{"formula": "bare cobalt(0001)", "case": "tricarbonyl(trimethylenemethane)ruthenium adsorbed on a full inhibitor layer of bis(dimethylamino)dimethylsilane (bound by SiMe2(NMe2)2 → SiC6H17N2* + ½ H2; 0.7 per nm²), 1.47 nm² periodic slab model", "xc": "r2SCAN+rVV10", "shortest distance from the molecule's C to the surface's Co [Å]": 1.93, "precursor Ru height above the top non-hydrogen atom of the undisturbed layer [Å]": -2.4, "Q_Bader(adsorbate) [e]": -1.96}